Simulation summary

4H-SiC (P63mc) with Tl on 6.25% of the C sites (3.0×10²¹ cm⁻³), periodic array of neutral dopants, site beside 4 Si (hexagonal), at the undoped r2SCAN lattice, site symmetry 3m, no spin-orbit coupling; TASK on r2SCAN geometries (remark: not checked against measurements; the structure may be peculiar to so small a cell; another form is close in energy, and other methods may prefer it); theoretical mean energy of the third-lowest impurity band in the gap (above the valence band edge) 2.75 eV; theoretical bottom of the third-lowest impurity band in the gap (above the valence band edge) 2.25 eV; theoretical top of the third-lowest impurity band in the gap (above the valence band edge) 3.50 eV; filling of the third-lowest impurity band in the gap 50 %; share on Tl of the third-lowest impurity band in the gap 31 %; share on Tl's neighbors of the third-lowest impurity band in the gap 25 %